{"formula": "Si vacancy close to the interface of a Si0.75Ge0.25 epilayer pseudomorphically strained to Si(001)", "case": "3.4 Å into the Si from interface 1", "xc": "hybrid DFT (HSE06)", "remark": "one site in one model; a nearby site is lower; a lower state of another sort isn't counted; this method missed its lab check", "E(0/-1) − EV, with EV of Si0.75Ge0.25 [eV]": 0.47}